Calculated properties

When AlNbO4 (C2/m) is measured, the static permittivity is 12 (ceramic, at microwave frequency). DFT-r2SCAN predicts that monoclinic AlNbO4 (C2/m, #12) has a low-frequency dielectric constant of 12.4. r²SCANh predicts that LiCdBO3 (P-1) has a low-frequency dielectric constant of 7.3. Experimentally, SmScO3 (Pnma) has a static permittivity of 18 (perovskite, single crystal). PBE0 predicts that perovskite SmScO3 has a low-frequency dielectric constant of 23.4. DFT-r2SCAN gives tetragonal ordered Mg0.6Hg0.4Se (I-4m2, #119) a low-frequency dielectric constant of 11.8.